Calculated properties

With GW (G₀W₀@PBEsol), we obtain for CsCl-type CoSi (under uniaxial strain of -0.8% in the [001] direction) a D(E) averaged from about 0.2 eV below to about 0.2 eV above EF of 0.845 states/eV per atom and a spin polarization around the Fermi energy of -60.00 %.
With DFT-PBEsol, we obtain for Cd3Zn5S6Te2 (space group P3m1) a formation energy per atom of -0.61 eV per atom.
Calculations on CuMn2NbO6 (space group R3) with DFT-HSE06 yield a Debye temperature from elastic constants of 432.1 K.
Calculations on FeMn3Ti4 (space group P4/mmm) with DFT-PBEsol yield an atomic volume of 12.6 Å³/atom.
Calculations on Au2Br3Cs (space group Cmcm) with DFT (LDA) yield an atomic volume of 29.7 Å³/atom.
Calculations on LaBi4ScO9 (space group Cm) with DFT-r2SCAN yield an electron effective mass m* of 0.45 m0.
With DFT-HSE06, we obtain for AgAl2Cu2Rh3 (space group Pmmm) a bulk modulus B0 of 178 GPa.
With TASK, we obtain for CrPd2Ag (space group P4/mmm) (at 16 GPa) a net magnetic moment μ of 0.96 μB/atom.
With PBEsol+DMFT, we obtain for MnBAsO (space group Pmc21) (at 3 GPa) a theoretical bandgap of 0.00 eV.
Calculations on Al5As4InP2 (space group P3m1) ((0001) plane strained biaxially by -0.5%) with DFT-PBEsol yield a theoretical minimum direct band gap of 1.120 eV.
With DFT-PBEsol, we obtain for MnPd6Ta (space group P4/mmm) (external pressure of 5 GPa) a ΔV/V of -2.295 %.
Calculations on Cl6GeMn2 (space group C2/m) (in the Mn2GeBr6 lattice) with r2SCAN+rVV10 yield a largest local spin magnetic moment μ_spin of 4.600 μB.